Simulation summary

We ran r2SCAN meta-GGA on AlTl$_{2}$RbF$_{6}$ [No. 166] and found that its 3p-projected electron count per Al site in the occupied bands is 0.5, its occupied Al 3p band center relative to the valence band maximum is -3.81 eV, its 2p-projected electron count per F site in the occupied bands is 5.7 and its occupied F 2p band center relative to the valence band maximum is -2.40 eV.